Sn2S3Se (Pmn21), sheet, 1 layer by revPBE+D3 (remark: doubtful: it includes the strain energy of another functional's geometry) → formation energy from the elements -0.39 eV atom⁻¹